Task: estimate the PBEsol on r²SCAN geometries result for the recoil ejection of HfF from the surface of a-HfO2, initially bare, with O swapped for 2 F at 2.5 nm⁻² (kick away from the surface along its normal, on HfF as a whole, 2 Hf-O and 2 Hf-F anchoring bonds, Hf 1.83 Å below the topmost atom, 1.19 nm² cell, 0 K) (remark: not checked against measurements; a learned potential made the glass).
Answer: energy to remove a neutral HfF fragment to infinity without any relaxation 19.34 eV